MgNi2H3 in Cmce / r2SCAN / density 5.29 g/cm3 / decomposition energy (negative if stable) -23 meV atom⁻¹ / E<sub>coh</sub> 3.20 eV/atom / DOS at the Fermi level 0.19 per eV per atom
trigonal CsThHf<sub>4</sub>Zr<sub>4</sub>N<sub>10</sub> in P-3m1 / r2SCAN / density 9.85 g/cm3 / decomposition energy (negative if stable) 111 meV atom⁻¹ / E<sub>coh</sub> 6.87 eV/atom / DOS at the Fermi level 0.20 per eV per atom
orthorhombic TiCo<sub>4</sub>Ni<sub>5</sub> in Cmmm / r2SCAN / density 8.70 g/cm3 / E<sub>coh</sub> 4.83 eV/atom / DOS at the Fermi level 0.748 per eV per atom
triclinic Lu<sub>8</sub>Ge<sub>3</sub>RuO<sub>20</sub> in P1 / r2SCAN / density 7.90 g/cm3 / decomposition energy (negative if stable) 86 meV atom⁻¹ / E<sub>coh</sub> 6.42 eV/atom
triclinic Ba<sub>3</sub>Fe<sub>3</sub>N<sub>5</sub> in P-1 / r2SCAN / density 5.80 g/cm3 / decomposition energy (negative if stable) 19 meV atom⁻¹ / E<sub>coh</sub> 4.56 eV/atom / DOS at the Fermi level 0.19 per eV per atom
dolomite-type MgSn(BO<sub>3</sub>)<sub>2</sub> / r2SCAN / density 4.51 g/cm3 / decomposition energy (negative if stable) -22 meV atom⁻¹ / E<sub>coh</sub> 5.95 eV/atom
rhombohedral CsY<sub>4</sub>SnSe<sub>4</sub> in R-3m / r2SCAN / density 5.34 g/cm3 / decomposition energy (negative if stable) 33 meV atom⁻¹ / E<sub>coh</sub> 4.84 eV/atom / DOS at the Fermi level 0.30 per eV per atom
tetragonal LiTmZrSe<sub>4</sub> in P4<sub>1</sub>22 / r2SCAN / density 5.37 g/cm3 / decomposition energy (negative if stable) 6 meV atom⁻¹
monoclinic NiPd<sub>3</sub>Si<sub>4</sub> in C2/m / r2SCAN / density 7.06 g/cm3 / decomposition energy (negative if stable) 158 meV atom⁻¹ / E<sub>coh</sub> 4.81 eV/atom / DOS at the Fermi level 0.26 per eV per atom
monoclinic InGa<sub>3</sub>Ge<sub>2</sub>S<sub>2</sub> in Pc / r2SCAN / density 4.72 g/cm3 / decomposition energy (negative if stable) 35 meV atom⁻¹
orthorhombic ZnAl<sub>2</sub>As<sub>2</sub>Te in C222<sub>1</sub> / r2SCAN / density 4.45 g/cm3 / decomposition energy (negative if stable) 52 meV atom⁻¹ / E<sub>coh</sub> 3.33 eV/atom
Pb3Cd2S3F4 in C2 / r2SCAN / density 6.63 g/cm3 / decomposition energy (negative if stable) 33 meV atom⁻¹ / E<sub>coh</sub> 3.54 eV/atom
Mg2Cr8Ir4Pd9Ag in Pm / r2SCAN / density 10.92 g/cm3 / decomposition energy (negative if stable) 29 meV atom⁻¹ / E<sub>coh</sub> 4.41 eV/atom / DOS at the Fermi level 0.57 per eV per atom
triclinic ZnAl<sub>3</sub>SnP<sub>5</sub> in P1 / r2SCAN / density 3.27 g/cm3 / decomposition energy (negative if stable) 6 meV atom⁻¹ / E<sub>coh</sub> 3.79 eV/atom
corundum-type Mg<sub>4</sub>Ta<sub>2</sub>O<sub>9</sub> in P-3c1 / r2SCAN / density 6.22 g/cm3 / decomposition energy (negative if stable) -24 meV atom⁻¹ / E<sub>coh</sub> 6.31 eV/atom
TiNiSi-type MnCoSi / r2SCAN / density 6.55 g/cm3 / decomposition energy (negative if stable) -11 meV atom⁻¹ / E<sub>coh</sub> 4.67 eV/atom / DOS at the Fermi level 0.21 per eV per atom
hexagonal Fe<sub>3</sub>Sb in P6<sub>3</sub>/mmc / r2SCAN / density 8.36 g/cm3 / decomposition energy (negative if stable) 79 meV atom⁻¹ / E<sub>coh</sub> 4.05 eV/atom / DOS at the Fermi level 0.46 per eV per atom
hexagonal HfPtGe in P6<sub>3</sub>mc / r2SCAN / density 13.01 g/cm3 / decomposition energy (negative if stable) 44 meV atom⁻¹ / E<sub>coh</sub> 6.33 eV/atom
monoclinic Ag<sub>2</sub>TiNbSe<sub>4</sub> in Cm / r2SCAN+rVV10 / density 6.67 g/cm3 / decomposition energy (negative if stable) 109 meV atom⁻¹ / E<sub>coh</sub> 4.36 eV/atom / DOS at the Fermi level 0.14 per eV per atom
triclinic ZrTa<sub>7</sub>V<sub>7</sub>WO<sub>40</sub> in P1 / r2SCANh / density 4.65 g/cm3 / decomposition energy (negative if stable) 30 meV atom⁻¹
tetragonal Pt<sub>3</sub>Si in I-4 / r2SCAN / density 17.30 g/cm3 / E<sub>coh</sub> 5.90 eV/atom / DOS at the Fermi level 0.399 per eV per atom; vs experimental value: Pt3Si (α, low-temperature, GePt3 type, C2/m): density 17.56 g/cm³
Cs2SiP2 in Ibam / r2SCAN / density 3.53 g/cm3 / decomposition energy (negative if stable) -119 meV atom⁻¹ / E<sub>coh</sub> 3.18 eV/atom
tetragonal Pd<sub>3</sub>Be<sub>2</sub>I in I4/mmm / r2SCAN / density 7.64 g/cm3 / decomposition energy (negative if stable) 49 meV atom⁻¹ / E<sub>coh</sub> 4.02 eV/atom / DOS at the Fermi level 0.18 per eV per atom
cubic Ca<sub>3</sub>Al<sub>2</sub>Si<sub>3</sub>O<sub>12</sub> in Ia-3d / r2SCAN / density 3.60 g/cm3 / decomposition energy (negative if stable) -28 meV atom⁻¹ / E<sub>coh</sub> 6.39 eV/atom; vs experimental value: density 3.594 g/cm³ (grossular garnet)